{"compound": "gaseous RuBr2(CO)4", "system": "name: dibromotetracarbonylruthenium", "method": "ωB97M-V//ωB97X-D3(BJ)", "RMS radius of the excess-electron orbital in the fragmented anion [Å]": 1.9}